We ran r2SCAN meta-GGA on interstitial H (charge 0; as H on metal; nearest metals Zn at 1.7 Å, Zn at 1.8 Å, Zn at 2.5 Å, Zn at 3.1 Å and In at 3.3 Å) in a-InZnO (In:Zn = 1:2) (remark: not checked against measurements; a learned potential made the glass; the structure isn't a minimum in HSE06; this form is never the stable one in HSE06) and found that its standard deviation of the complete electron paramagnetic resonance line shape from hyperfine coupling to indium, gallium and hydrogen nuclei is 10.3 mT, its standard deviation σ of the entire In, Ga and H hyperfine pattern in ESR after removing the nucleus with the largest contribution is 8.7 mT and its participation ratio (PR) of the spin density as a fraction of a roughly 160-atom cell is 0.102.
When an O vacancy holding one H (charge 0; as H on metal; the missing O was bonded to 1 In and 2 Ga; nearest metals Ga at 1.6 Å, In at 2.1 Å, Ga at 2.4 Å, In at 3.5 Å and Zn at 3.5 Å) in amorphous InGaZnO4 of low density (5.53 g/cm³) is calculated with r2SCAN meta-GGA (remark: not checked against measurements; a learned potential made the glass; this form is never the stable one in HSE06), the standard deviation of the complete electron paramagnetic resonance line shape from hyperfine coupling to indium, gallium and hydrogen nuclei is 55.9 mT, the standard deviation σ of the entire In, Ga and H hyperfine pattern in ESR after removing the nucleus with the largest contribution is 17.4 mT and the participation ratio (PR) of the spin density as a fraction of a roughly 170-atom cell is 0.043.
We ran HSE06 on r²SCAN geometries on an O vacancy holding one H (charge 0; as H on metal; the missing O was bonded to 3 Ga; nearest metals Ga at 1.7 Å, Ga at 1.8 Å, Ga at 2.0 Å, Ga at 3.2 Å and Ga at 3.5 Å) in a-GaZnO (Ga:Zn = 5:1) (remark: not checked against measurements; a learned potential made the glass; this form is never the stable one in HSE06) and found that its standard deviation of the complete electron paramagnetic resonance line shape from hyperfine coupling to indium, gallium and hydrogen nuclei is 98.6 mT, its standard deviation σ of the entire In, Ga and H hyperfine pattern in ESR after removing the nucleus with the largest contribution is 22.8 mT and its participation ratio (PR) of the spin density as a fraction of a roughly 170-atom cell is 0.036.
When interstitial H (charge 0; as H on metal; nearest metals Zn at 1.8 Å, Zn at 1.8 Å, Zn at 2.9 Å, Zn at 3.1 Å and In at 3.6 Å) in a-InZnO (In:Zn = 1:1) is calculated with r2SCAN meta-GGA (remark: not checked against measurements; a learned potential made the glass; this form is never the stable one in HSE06), the standard deviation of the complete electron paramagnetic resonance line shape from hyperfine coupling to indium, gallium and hydrogen nuclei is 15.8 mT, the standard deviation σ of the entire In, Ga and H hyperfine pattern in ESR after removing the nucleus with the largest contribution is 9.1 mT and the participation ratio (PR) of the spin density as a fraction of a roughly 160-atom cell is 0.045.
We ran LAK on r²SCAN geometries on an O vacancy (charge +1; the missing O was bonded to 1 In, 1 Ga and 1 Zn; nearest metals Zn at 2.1 Å, In at 2.4 Å, Ga at 2.4 Å, Ga at 2.6 Å and Zn at 3.2 Å) in amorphous indium gallium zinc oxide with an atomic ratio of In:Ga:Zn = 3:2:1 (remark: not checked against measurements; a learned potential made the glass; this form is never the stable one in HSE06) and found that its standard deviation of the complete electron paramagnetic resonance line shape from hyperfine coupling to indium, gallium and hydrogen nuclei is 124.1 mT, its standard deviation σ of the entire In, Ga and H hyperfine pattern in ESR after removing the nucleus with the largest contribution is 51.0 mT and its participation ratio (PR) of the spin density as a fraction of a roughly 170-atom cell is 0.049.
When an O vacancy (charge +1; the missing O was bonded to 1 In and 3 Zn; nearest metals Zn at 1.6 Å, In at 2.1 Å, Zn at 2.1 Å, Zn at 2.5 Å and Zn at 3.1 Å) in a-InZnO (In:Zn = 1:3) is calculated with LAK on r²SCAN geometries (remark: not checked against measurements; a learned potential made the glass; it may ionize in a larger cell; this form is never the stable one in HSE06), the standard deviation of the complete electron paramagnetic resonance line shape from hyperfine coupling to indium, gallium and hydrogen nuclei is 24.6 mT, the standard deviation σ of the entire In, Ga and H hyperfine pattern in ESR after removing the nucleus with the largest contribution is 14.4 mT and the participation ratio (PR) of the spin density as a fraction of a roughly 150-atom cell is 0.089.
When an O vacancy holding one H (charge 0; as H on metal; the missing O was bonded to 2 Ga and 1 Zn; nearest metals Ga at 1.9 Å, Zn at 2.5 Å, Ga at 2.7 Å, Zn at 3.1 Å and Zn at 3.2 Å) in amorphous indium gallium zinc oxide with an atomic ratio of In:Ga:Zn = 1:1:2 is calculated with HSE06 on r²SCAN geometries (remark: not checked against measurements; a learned potential made the glass; this form is never the stable one in HSE06), the standard deviation of the complete electron paramagnetic resonance line shape from hyperfine coupling to indium, gallium and hydrogen nuclei is 84.7 mT, the standard deviation σ of the entire In, Ga and H hyperfine pattern in ESR after removing the nucleus with the largest contribution is 5.5 mT and the participation ratio (PR) of the spin density as a fraction of a roughly 160-atom cell is 0.026.
When an O vacancy (charge +1; the missing O was bonded to 2 In, 1 Ga and 1 Zn; nearest metals In at 1.9 Å, Zn at 2.2 Å, In at 2.4 Å, Ga at 2.6 Å and Ga at 3.7 Å) in amorphous indium gallium zinc oxide with an atomic ratio of In:Ga:Zn = 2:3:1 is calculated with HSE06 on r²SCAN geometries (remark: not checked against measurements; a learned potential made the glass; it may ionize in a larger cell; this form is never the stable one in HSE06), the standard deviation of the complete electron paramagnetic resonance line shape from hyperfine coupling to indium, gallium and hydrogen nuclei is 654.0 mT, the standard deviation σ of the entire In, Ga and H hyperfine pattern in ESR after removing the nucleus with the largest contribution is 14.9 mT and the participation ratio (PR) of the spin density as a fraction of a roughly 170-atom cell is 0.026.
When an O vacancy (charge +1; the missing O was bonded to 1 Ga and 3 Zn; nearest metals Zn at 1.7 Å, Zn at 1.9 Å, Zn at 2.2 Å, Zn at 2.9 Å and Ga at 2.9 Å) in amorphous indium gallium zinc oxide with an atomic ratio of In:Ga:Zn = 1:3:6 is calculated with LAK on r²SCAN geometries (remark: not checked against measurements; a learned potential made the glass; this form is never the stable one in HSE06), the standard deviation of the complete electron paramagnetic resonance line shape from hyperfine coupling to indium, gallium and hydrogen nuclei is 3.5 mT, the standard deviation σ of the entire In, Ga and H hyperfine pattern in ESR after removing the nucleus with the largest contribution is 3.1 mT and the participation ratio (PR) of the spin density as a fraction of a roughly 150-atom cell is 0.083.
We ran LAK on r²SCAN geometries on an O vacancy holding two H (charge +1; as two H on metals; the missing O was bonded to 2 In and 1 Ga; nearest metals Ga at 1.7 Å, In at 2.1 Å, Zn at 3.1 Å, In at 3.3 Å and Zn at 3.3 Å) in amorphous indium gallium zinc oxide with an atomic ratio of In:Ga:Zn = 5:1:6 (remark: not checked against measurements; a learned potential made the glass; the structure isn't a minimum in HSE06; this form is never the stable one in HSE06) and found that its standard deviation of the complete electron paramagnetic resonance line shape from hyperfine coupling to indium, gallium and hydrogen nuclei is 18.5 mT, its standard deviation σ of the entire In, Ga and H hyperfine pattern in ESR after removing the nucleus with the largest contribution is 9.8 mT and its participation ratio (PR) of the spin density as a fraction of a roughly 160-atom cell is 0.037.
When an O vacancy (charge +1; the missing O was bonded to 1 In, 1 Ga and 1 Zn; nearest metals In at 2.3 Å, Zn at 2.3 Å, Ga at 2.6 Å, Zn at 3.2 Å and Ga at 3.6 Å) in amorphous indium gallium zinc oxide with an atomic ratio of In:Ga:Zn = 1:3:2 is calculated with r2SCAN meta-GGA (remark: not checked against measurements; a learned potential made the glass; it may ionize in a larger cell; this form is never the stable one in HSE06), the standard deviation of the complete electron paramagnetic resonance line shape from hyperfine coupling to indium, gallium and hydrogen nuclei is 232.3 mT, the standard deviation σ of the entire In, Ga and H hyperfine pattern in ESR after removing the nucleus with the largest contribution is 22.2 mT and the participation ratio (PR) of the spin density as a fraction of a roughly 170-atom cell is 0.055.
When an O vacancy (charge +1; the missing O was bonded to 2 In, 1 Ga and 1 Zn; nearest metals In at 2.1 Å, Zn at 2.3 Å, In at 2.6 Å, In at 3.2 Å and Ga at 3.2 Å) in amorphous indium gallium zinc oxide with an atomic ratio of In:Ga:Zn = 5:1:3 is calculated with HSE06 on r²SCAN geometries (remark: not checked against measurements; a learned potential made the glass; it may ionize in a larger cell; this form is never the stable one in HSE06), the standard deviation of the complete electron paramagnetic resonance line shape from hyperfine coupling to indium, gallium and hydrogen nuclei is 455.2 mT, the standard deviation σ of the entire In, Ga and H hyperfine pattern in ESR after removing the nucleus with the largest contribution is 23.2 mT and the participation ratio (PR) of the spin density as a fraction of a roughly 170-atom cell is 0.034.
When an O vacancy (charge +1; the missing O was bonded to 3 Ga; nearest metals Ga at 1.7 Å, Ga at 2.0 Å, Ga at 2.8 Å, Ga at 3.1 Å and Ga at 3.4 Å) in amorphous Ga$_2$O$_3$ is calculated with r2SCAN meta-GGA (remark: not checked against measurements; a learned potential made the glass; it may ionize in a larger cell; this form is never the stable one in HSE06), the standard deviation of the complete electron paramagnetic resonance line shape from hyperfine coupling to indium, gallium and hydrogen nuclei is 83.9 mT, the standard deviation σ of the entire In, Ga and H hyperfine pattern in ESR after removing the nucleus with the largest contribution is 50.3 mT and the participation ratio (PR) of the spin density as a fraction of a roughly 180-atom cell is 0.053.
When interstitial H (charge 0; as H on metal; nearest metals In at 1.9 Å, Ga at 2.5 Å, In at 3.0 Å, Zn at 3.2 Å and In at 3.3 Å) in amorphous indium gallium zinc oxide with an atomic ratio of In:Ga:Zn = 2:1:1 is calculated with LAK on r²SCAN geometries (remark: not checked against measurements; a learned potential made the glass; the structure isn't a minimum in HSE06; this form is never the stable one in HSE06), the standard deviation of the complete electron paramagnetic resonance line shape from hyperfine coupling to indium, gallium and hydrogen nuclei is 54.8 mT, the standard deviation σ of the entire In, Ga and H hyperfine pattern in ESR after removing the nucleus with the largest contribution is 15.3 mT and the participation ratio (PR) of the spin density as a fraction of a roughly 170-atom cell is 0.060.
We ran r2SCAN meta-GGA on an O vacancy (charge +1; the missing O was bonded to 1 In and 3 Zn; nearest metals Zn at 1.5 Å, Zn at 2.1 Å, In at 2.5 Å, Zn at 3.5 Å and Ga at 3.6 Å) in amorphous indium gallium zinc oxide with an atomic ratio of In:Ga:Zn = 2:1:2 (remark: not checked against measurements; a learned potential made the glass; it may ionize in a larger cell; this form is never the stable one in HSE06) and found that its standard deviation of the complete electron paramagnetic resonance line shape from hyperfine coupling to indium, gallium and hydrogen nuclei is 40.4 mT, its standard deviation σ of the entire In, Ga and H hyperfine pattern in ESR after removing the nucleus with the largest contribution is 18.6 mT and its participation ratio (PR) of the spin density as a fraction of a roughly 160-atom cell is 0.066.
We ran HSE06 on r²SCAN geometries on an O vacancy (charge +1; the missing O was bonded to 3 In; nearest metals In at 1.7 Å, In at 2.1 Å, In at 2.7 Å, In at 3.0 Å and In at 3.5 Å) in amorphous In-Ga-Zn oxide (In:Ga:Zn = 10:1:1) (remark: not checked against measurements; a learned potential made the glass; the structure isn't a minimum in HSE06; this form is never the stable one in HSE06) and found that its standard deviation of the complete electron paramagnetic resonance line shape from hyperfine coupling to indium, gallium and hydrogen nuclei is 315.7 mT, its standard deviation σ of the entire In, Ga and H hyperfine pattern in ESR after removing the nucleus with the largest contribution is 40.0 mT and its participation ratio (PR) of the spin density as a fraction of a roughly 180-atom cell is 0.040.
When an O vacancy (charge +1; the missing O was bonded to 3 In; nearest metals In at 2.0 Å, In at 2.2 Å, In at 2.8 Å, Ga at 3.3 Å and Ga at 3.9 Å) in amorphous indium gallium zinc oxide with an atomic ratio of In:Ga:Zn = 1:2:1 is calculated with HSE06 on r²SCAN geometries (remark: not checked against measurements; a learned potential made the glass; this form is never the stable one in HSE06), the standard deviation of the complete electron paramagnetic resonance line shape from hyperfine coupling to indium, gallium and hydrogen nuclei is 340.7 mT, the standard deviation σ of the entire In, Ga and H hyperfine pattern in ESR after removing the nucleus with the largest contribution is 115.4 mT and the participation ratio (PR) of the spin density as a fraction of a roughly 170-atom cell is 0.043.
When an O vacancy holding one H (charge 0; as H on metal; the missing O was bonded to 1 Ga and 3 Zn; nearest metals Ga at 1.7 Å, Zn at 2.2 Å, Zn at 2.3 Å, Zn at 2.7 Å and Zn at 3.3 Å) in a-GaZnO (Ga:Zn = 1:5) is calculated with r2SCAN meta-GGA (remark: not checked against measurements; a learned potential made the glass; it may ionize in a larger cell; this form is never the stable one in HSE06), the standard deviation of the complete electron paramagnetic resonance line shape from hyperfine coupling to indium, gallium and hydrogen nuclei is 67.0 mT, the standard deviation σ of the entire In, Ga and H hyperfine pattern in ESR after removing the nucleus with the largest contribution is 2.2 mT and the participation ratio (PR) of the spin density as a fraction of a roughly 150-atom cell is 0.046.
We ran LAK on r²SCAN geometries on an O vacancy (charge +1; the missing O was bonded to 1 In, 1 Ga and 2 Zn; nearest metals Ga at 2.0 Å, Zn at 2.1 Å, Zn at 2.3 Å, In at 2.6 Å and Ga at 3.3 Å) in amorphous indium gallium zinc oxide with an atomic ratio of In:Ga:Zn = 3:1:2 (remark: not checked against measurements; a learned potential made the glass; this form is never the stable one in HSE06) and found that its standard deviation of the complete electron paramagnetic resonance line shape from hyperfine coupling to indium, gallium and hydrogen nuclei is 22.7 mT, its standard deviation σ of the entire In, Ga and H hyperfine pattern in ESR after removing the nucleus with the largest contribution is 7.7 mT and its participation ratio (PR) of the spin density as a fraction of a roughly 170-atom cell is 0.073.
When interstitial H (charge 0; as H on metal; nearest metals Zn at 1.7 Å, Zn at 1.8 Å, Ga at 3.1 Å, Ga at 3.2 Å and Zn at 3.7 Å) in amorphous indium gallium zinc oxide with an atomic ratio of In:Ga:Zn = 1:1:4 is calculated with LAK on r²SCAN geometries (remark: not checked against measurements; a learned potential made the glass; the structure isn't a minimum in HSE06; this form is never the stable one in HSE06), the standard deviation of the complete electron paramagnetic resonance line shape from hyperfine coupling to indium, gallium and hydrogen nuclei is 11.4 mT, the standard deviation σ of the entire In, Ga and H hyperfine pattern in ESR after removing the nucleus with the largest contribution is 3.1 mT and the participation ratio (PR) of the spin density as a fraction of a roughly 160-atom cell is 0.049.
When an O vacancy (charge +1; the missing O was bonded to 2 In and 1 Ga; nearest metals In at 1.8 Å, In at 2.1 Å, Ga at 2.6 Å, Ga at 3.2 Å and Ga at 3.4 Å) in a-InGaO (In:Ga = 2:1) is calculated with r2SCAN meta-GGA (remark: not checked against measurements; a learned potential made the glass; this form is never the stable one in HSE06), the standard deviation of the complete electron paramagnetic resonance line shape from hyperfine coupling to indium, gallium and hydrogen nuclei is 429.1 mT, the standard deviation σ of the entire In, Ga and H hyperfine pattern in ESR after removing the nucleus with the largest contribution is 49.1 mT and the participation ratio (PR) of the spin density as a fraction of a roughly 180-atom cell is 0.037.
When interstitial H (charge 0; as H on metal; nearest metals Zn at 1.8 Å, Zn at 1.9 Å, Zn at 2.6 Å, Ga at 2.6 Å and Zn at 3.0 Å) in amorphous indium gallium zinc oxide with an atomic ratio of In:Ga:Zn = 2:1:3 is calculated with r2SCAN meta-GGA (remark: not checked against measurements; a learned potential made the glass; the structure isn't a minimum in HSE06; this form is never the stable one in HSE06), the standard deviation of the complete electron paramagnetic resonance line shape from hyperfine coupling to indium, gallium and hydrogen nuclei is 16.9 mT, the standard deviation σ of the entire In, Ga and H hyperfine pattern in ESR after removing the nucleus with the largest contribution is 3.4 mT and the participation ratio (PR) of the spin density as a fraction of a roughly 160-atom cell is 0.040.
We ran r2SCAN meta-GGA on an O vacancy holding one H (charge 0; as H on metal; the missing O was bonded to 4 In; nearest metals In at 1.9 Å, In at 2.0 Å, In at 2.4 Å, In at 3.8 Å and In at 3.8 Å) in a-InGaO (In:Ga = 3:1) (remark: not checked against measurements; a learned potential made the glass; it may ionize in a larger cell; this form is never the stable one in HSE06) and found that its standard deviation of the complete electron paramagnetic resonance line shape from hyperfine coupling to indium, gallium and hydrogen nuclei is 408.7 mT, its standard deviation σ of the entire In, Ga and H hyperfine pattern in ESR after removing the nucleus with the largest contribution is 64.0 mT and its participation ratio (PR) of the spin density as a fraction of a roughly 180-atom cell is 0.061.
We ran LAK on r²SCAN geometries on interstitial H (charge 0; with a neutral H atom or a hole on O) in a-InZnO (In:Zn = 1:5) (remark: not checked against measurements; a learned potential made the glass; such forms are almost never the stable ones; some sites aren't minima in HSE06; some sites ionize in HSE06) and found that its rms width of the whole ESR spectrum from In, Ga and H hyperfine splittings (mean of 10 sites) is 12.9 mT, its minimum standard deviation of the full EPR spectrum due to In, Ga and H hyperfine coupling among 10 sites is 7.9 mT, its SD of the complete ESR hyperfine pattern from In, Ga and H (maximum of 10 sites) is 23.5 mT and its 1σ scatter over 10 sites in the square root of the second central moment of the full ESR spectrum from In, Ga and H hyperfine splittings is 4.9 mT.